orthorhombic Cs2AlHF4 (space group Pnma, #62); r2SCAN meta-GGA; total magnetic moment per atom: 0.00 Bohr magnetons per atom
Cu8In7GaSe8S8 (space group C2); r2SCANh; V/N: 22.4 Å³/atom
cubic Na6O(SO4)2 (space group Fm-3m, #225); r2SCAN+rVV10; shear modulus: 25 GPa; Young's modulus: 64 GPa
Pd5Se4 (space group P21/c), (001) surface; RPBE; γ_surf: 0.32 J/m2
monoclinic NaNi2O4 (sodium nickel oxide) (space group Pc, #7); r2SCAN meta-GGA (remark: the magnetic order is undecided); total magnetic moment per atom: 0.00 Bohr magnetons per atom
monoclinic Th3OsTe2 (thorium osmium telluride) (space group C2/m, #12); r2SCAN+rVV10; minimum swap energy ΔE_swap over pairs of unlike atoms: 1.17 eV
Sc3Mg3In2 (space group Pm); r2SCAN+rVV10; compression modulus: 61 GPa
rhombohedral SnGe7Te8 (space group R3m, #160), Te vacancy (V_Te); a hydrogen-like model (on r2SCAN+rVV10's band mass) (remark: a hydrogen-like estimate); EA − E_VBM of the defect (DD-RSH-CAM): 0.00 eV
Mn3Co3Ga2 (space group Pmmm), (001) surface; r2SCAN meta-GGA (remark: on the MnGa side of (001), next to Ga and Mn); EFS(H2O dissociation, adjacent fragments, r²SCAN): -0.33 eV
triclinic NaAg7Ga8O16 (sodium silver gallium oxide) (space group P1, #1); r2SCANh; theoretical band gap with SOC: 1.65 eV; ρ: 6.12 g/cc; energy above the convex hull of competing phases: 63 meV/atom
tetragonal Zn2GeSiAs4 (space group I-4, #82); HSE06 with spin-orbit coupling where it matters, averaged at 300 K, over all directions; HSE06 mean hole effective mass mh*: 0.37 m₀
monoclinic ReSbO6 (space group P21/m, #11); r2SCAN+rVV10; E_form: -1.55 eV atom⁻¹
orthorhombic Mg2Au5Al intermetallic (space group Pbam, #55); r2SCAN meta-GGA; V/N: 17.0 Å³/atom
HfPt4 (space group I4/m); r2SCAN meta-GGA; V/N: 16.1 Å³/atom
cubic BaB6 (barium hexaboride) (space group Pm-3m, #221); r2SCAN meta-GGA; total magnetic moment per atom: 0.00 Bohr magnetons per atom
rhombohedral Ba8La15CrO32 (barium lanthanum chromium oxide) (space group R-3m, #166); HSE06 hybrid DFT; theoretical energy band gap: 4.17 eV
monoclinic CaSnSiO5 (space group C2/c, #15); r2SCAN+rVV10; E_form: -2.81 eV atom⁻¹
orthorhombic AlTeBr (space group Pnnm, #58); r2SCAN+rVV10; compression modulus: 19 GPa
MgAlCrS4 (space group Imma); r2SCAN+rVV10 (remark: with most of the surface rearranged); elongation of the equilibrium crystal shape: 1.01; particle flatness (Wulff model): 1.041; surface area fraction of the dominant form on the equilibrium crystal shape: 39 %; Wulff-averaged surface energy: 0.88 J/m2; 5 nm particle formation energy: -1.190 eV atom⁻¹
tetragonal TaMoN (tantalum molybdenum nitride) (space group P4/nmm, #129); r2SCAN meta-GGA; shear modulus: 184 GPa; Young's modulus: 465 GPa
AgSbTe (space group Pnma); r2SCAN meta-GGA; ρ: 5.93 g/cc; energy above the convex hull of competing phases: 26 meV/atom; E_coh: 2.62 eV atom⁻¹; electronic DOS g(EF): 0.06 per eV per atom
orthorhombic Zn2NBr (space group Pna21, #33); r2SCAN+rVV10; E_form: -0.52 eV atom⁻¹
HgCd3S4 (space group P-43m), interstitial Al; the study of a defect (r2SCAN+rVV10, against HSE06's band edges); defect formation energy (DFE) with EF at the center of the band gap, under defect-favoring growth conditions: 1.17 eV; formation energy of the interstitial with the Fermi level at midgap, referenced to the pure element: -1.36 eV
Li3Mg5PbSb3 (space group R3m); r2SCAN+rVV10; ρ: 4.00 g/cc; energy above the convex hull of competing phases: 8 meV/atom; E_coh: 2.66 eV atom⁻¹
monoclinic Rb2GeSe3(11-1) slab (space group C2/m, #12); r2SCAN meta-GGA (remark: on (11−1), C next to Ge, H to Se); DFT-r2SCAN reaction barrier for CH4 dissociation from the adsorbed molecular precursor: 2.83 eV; energy barrier for dissociating gaseous CH4 on the surface (r²SCAN): 2.723 eV; EFS(CH4 dissociation, adjacent fragments, r²SCAN): 1.27 eV; TS energy for CH4 bond scission calculated with the r2SCAN meta-GGA: 2.72 eV
monoclinic MnFeSi2 (manganese iron silicide) (space group P21, #4); r2SCAN meta-GGA; compression modulus: 193 GPa
cubic Ru2NbAl intermetallic (space group Fm-3m, #225), (100) face; r2SCAN+rVV10; electron work function: 3.70 eV
Cd3BeS4 (space group I-42m); the study of doping limits (r2SCAN, against HSE06's band edges); n-type doping limit below the CBM: -0.33 eV; p-type Fermi-level pinning energy above the valence-band maximum: 0.08 eV
Er5Rh2O12 (space group C2/m); r2SCAN meta-GGA; ρ: 8.52 g/cc; energy above the convex hull of competing phases: 4 meV/atom; electronic DOS g(EF): 0.23 per eV per atom
orthorhombic neodymium orthoferrite(121) slab; r2SCAN+U+rVV10 (remark: 4f levels left out); valence band maximum below the vacuum level: 5.86 eV
monoclinic CaGe4O9 (space group C2, #5); DD-RSH-CAM with spin-orbit coupling; theoretical energy band gap: 7.14 eV
cubic Ca6HfO8 (calcium hafnium oxide) (space group Fm-3m, #225); r2SCAN+rVV10; V/N: 14.3 Å³/atom